Calculated properties

At the DFT (r2SCAN) level, ScAu₃Zn₂ (P-3m1) shows a formation enthalpy of -0.49 eV per atom.

According to DFT (r2SCAN), Mo₂FeB₂ (molybdenum iron boride) (Immm) has a formation enthalpy of -0.41 eV per atom.

At the r2SCAN+U level, Cs₂Cu₃NiF₁₀ (P-1) shows a formation enthalpy of -2.28 eV per atom.

At the DFT (r2SCAN) level, CaNiUS₃ (Cmcm) shows a formation enthalpy of -1.70 eV per atom.

According to DFT (r2SCAN), Ba₆NiAg (P-31c) has a formation enthalpy of -0.04 eV per atom.

According to DFT (r2SCAN), Mg₂ZnGa₂ (Amm2) has a formation enthalpy of -0.10 eV per atom.

According to r2SCAN+rVV10, BaPdSb (I41md) has a formation enthalpy of -1.02 eV per atom.

According to r2SCAN+U, Ni(SO₄)₂ (R3) has a formation enthalpy of -1.15 eV per atom.

At the DFT (r2SCAN) level, Co₂GaAl (P4/mmm) shows a formation enthalpy of -0.37 eV per atom.

According to DFT (r2SCAN), Ca3Ni2Si3 (Cmcm) has a formation enthalpy of -0.53 eV per atom.

At the DFT (r2SCAN) level, NaBiCu₂F₈ (I422) shows a formation enthalpy of -2.31 eV per atom.

At the DFT (r2SCAN) level, Hf3VFe4 (P4/mmm) shows a formation enthalpy of -0.08 eV per atom.

According to DFT (r2SCAN), MoAl₂ (Cmcm) has a formation enthalpy of -0.32 eV per atom.

At the r2SCAN+rVV10 level, Bi₄AuTe₇ (P-3m1) shows a formation enthalpy of -0.18 eV per atom.

At the DFT (r2SCAN) level, Sc4CoGa3 (P4/mmm) shows a formation enthalpy of -0.59 eV per atom.

At the DFT (r2SCAN) level, V₃Ru (Immm) shows a formation enthalpy of -0.34 eV per atom.

According to DFT (r2SCAN), BaAg2InSn (Imm2) has a formation enthalpy of -0.40 eV per atom.

According to DFT (r2SCAN), SrAl₂TiO₆ (C2/c) has a formation enthalpy of -3.28 eV per atom.

According to DFT (r2SCAN), Ti₅CoNi₄ (P4/mmm) has a formation enthalpy of -0.35 eV per atom.

At the DFT (r2SCAN) level, Hf₃VRu₂ (P4/mmm) shows a formation enthalpy of -0.61 eV per atom.

According to DFT (r2SCAN), Cr₃Pd₁₂Au (P4/mmm) has a formation enthalpy of -0.14 eV per atom.

According to r2SCAN+rVV10, BaLaInS₄ (P2₁/m) has a formation enthalpy of -1.86 eV per atom.

According to r2SCAN+U+rVV10, RbCrCl₃ (C2/c) has a formation enthalpy of -1.75 eV per atom.

At the DFT (r2SCAN) level, Cu₄P₃Se₄ (P-1) shows a formation enthalpy of -0.19 eV per atom.

According to DFT (r2SCAN), YSc₂ZrN₄ (P2/m) has a formation enthalpy of -2.06 eV per atom.

At the DFT (r2SCAN) level, VCu₃Au₁₂ (P4/mmm) shows a formation enthalpy of -0.02 eV per atom.

According to r2SCAN+rVV10, Fr₂Li₃I₅ (C2/m) has a formation enthalpy of -1.51 eV per atom.

At the DFT (r2SCAN) level, La₅RuAg₂ (Pbam) shows a formation enthalpy of -0.27 eV per atom.

At the DFT (r2SCAN) level, V₃Cr₂Mn (P4/mmm) shows a formation enthalpy of -0.07 eV per atom.

According to DFT (r2SCAN), TbGa (Cmcm) has a formation enthalpy of -0.75 eV per atom.

At the DFT (r2SCAN) level, La₃Co₂Zn₄ (C2/m) shows a formation enthalpy of -0.17 eV per atom.

At the DFT (r2SCAN) level, CoGe₂ (cobalt digermanide) (Cmce) shows a formation enthalpy of -0.01 eV per atom.